Simulation summary

Crystal, System, Functional, Result
gaseous CrCl⁺, "quintet, cation of: chromium monochloride", ωB97X-D3(BJ), internuclear separation R(Cr–Cl) 2.107 Å
the transition state of the gas-phase silylation CrO2Cl2 + SiH4 → CrO2(SiH3)Cl + HCl, singlet path, ωB97X-D3(BJ), breaking Cr–Cl bond length 2.34 Å; Mayer bond order of the scissile chromium–chlorine bond 0.69; breaking H–Si bond length 1.89 Å; Mayer bond order of the scissile hydrogen–silicon bond 0.19; d(Cr–Si) of the forming bond 2.65 Å; forming-bond Cr-Si Mayer BO 0.59
gaseous CrCl2⁺, "quartet, cation of: chromium dichloride", ωB97X-D3(BJ), central atom–ligand distance d(Cr–Cl) 2.051 Å; θ(Cl–Cr–Cl) 123 °
transition state for gas-phase ligand exchange between CrO₂Cl₂ and Zn(C₂H₅)₂ to give CrO₂(C₂H₅)Cl and Zn(C₂H₅)Cl, reaction path with spin multiplicity 1, ωB97X-D3(BJ), breaking Cr–Cl bond length 2.19 Å; Mayer bond order of the scissile chromium–chlorine bond 0.92; breaking Zn–C bond length 2.02 Å; Mayer bond order of the scissile zinc–carbon bond 0.77; d(Cr–C) of the forming bond 2.88 Å; forming-bond Cr-C Mayer BO 0.27
prereactive complex in the gas-phase abstraction reaction of H atoms with CrO₂Cl₂ forming CrO₂Cl and HCl, 2S+1 = 2, ωB97X-D3(BJ), distance between the Cr and Cl atoms whose bond is broken in the reaction 2.11 Å; Mayer bond order of the Cr–Cl bond broken in the reaction 1.05; d(H–Cl) for the bond formed by the reaction 5.21 Å; Mayer bond order of the H–Cl bond formed in the reaction 0.00
exchange reaction CrO₂Cl₂(g) + Si₂H₆(g) → CrH(O)₂Cl(g) + SiH₃SiH₂Cl(g), -, ωB97X-D3(BJ), "Cr–Cl bond distance (reacting bond, first reactant) 2.11 Å; Mayer bond order in reactant 1 of the Cr–Cl bond involved in the reaction 1.05; atomic charge of Cr in the first reactant from Hirshfeld population analysis 0.70 e; bond distance d(Si–H) (reactant 2, reacting bond) 1.49 Å; Mayer bond order of the second reactant's reacting silicon–hydrogen bond 0.95; Si Hirshfeld charge (reaction site, second reactant) 0.2 e"
gaseous CrCl2, name: chromium dichloride, ωB97X-D3(BJ), central atom–ligand distance d(Cr–Cl) 2.177 Å; θ(Cl–Cr–Cl) 144 °